{"compound": "orthorhombic ordered SnS0.5SeTe0.5", "space_group": "Imm2, No. 44", "method": "DFT (PBEsol)", "ΔE_f [eV per atom]": -0.30}
{"compound": "rhombohedral ordered Ba0.25Sr0.25Ca0.5Zr0.5Ti0.5O3", "space_group": "R3m, No. 160", "method": "SevenNet-l3i5 (machine-learned potential)", "ΔE_f [eV per atom]": -3.12}
{"compound": "tetragonal SrAu2Ag2", "space_group": "I4/mmm, No. 139", "method": "HSE06 hybrid DFT", "remark": "doubtful: it includes the strain energy of another functional's geometry", "ΔE_f [eV per atom]": -0.34}
{"compound": "InGa3AlP3As2", "space_group": "C222", "method": "SG4", "ΔE_f [eV per atom]": -0.29}
{"compound": "orthorhombic YGe3", "space_group": "Cmcm, No. 63", "method": "r2SCAN meta-GGA", "ΔE_f [eV per atom]": -0.48}
{"compound": "tetragonal Zn2SiO4", "space_group": "I-42m, No. 121", "method": "DFT (PBEsol)", "ΔE_f [eV per atom]": -2.08, "observed": "Zn2SiO4 (willemite, R-3): formation enthalpy = -1636.5 kJ/mol (298 K)"}
{"compound": "orthorhombic La3Al2Ga2", "space_group": "Immm, No. 71", "method": "HSE06 hybrid DFT", "ΔE_f [eV per atom]": -0.62}
{"compound": "alpha-PbCl2", "method": "r2SCAN meta-GGA", "ΔE_f [eV per atom]": -1.37, "observed": "formation enthalpy = -359.6 kJ/mol (PbCl2 structure)"}
{"compound": "triclinic ordered Mg0.75Zn0.25SiN2", "space_group": "P1, No. 1", "method": "r2SCAN meta-GGA", "ΔE_f [eV per atom]": -1.23}
{"compound": "rhombohedral Pb4S7O", "space_group": "R3, No. 146", "method": "MS2", "remark": "doubtful: it includes the strain energy of another functional's geometry", "ΔE_f [eV per atom]": -0.26}
{"compound": "hexagonal ScS", "space_group": "P63/mmc, No. 194", "method": "SCAN+rVV10", "remark": "doubtful: it includes the strain energy of another functional's geometry", "ΔE_f [eV per atom]": -2.13, "observed": "ScS (NaCl type, Fm-3m): formation enthalpy = -413 kJ/mol (298 K)"}
{"compound": "monoclinic PdNb2Se6", "space_group": "C2/m, No. 12", "method": "optB88-vdW", "remark": "doubtful: it includes the strain energy of another functional's geometry", "ΔE_f [eV per atom]": -0.68}
{"compound": "Pt5PdCu4", "space_group": "P4/mmm", "method": "DFT (PBEsol)", "ΔE_f [eV per atom]": -0.10}
{"compound": "Cu2CdSiS4", "space_group": "I-42m", "method": "SCAN+rVV10", "remark": "doubtful: it includes the strain energy of another functional's geometry", "ΔE_f [eV per atom]": -0.66}
{"compound": "TiZn", "space_group": "P4/mmm", "method": "r2SCAN+rVV10", "ΔE_f [eV per atom]": -0.23}
{"compound": "orthorhombic PdCu5Ag3", "space_group": "Imm2, No. 44", "method": "MACE-MPA-0 (machine-learned potential)", "ΔE_f [eV per atom]": 0.04}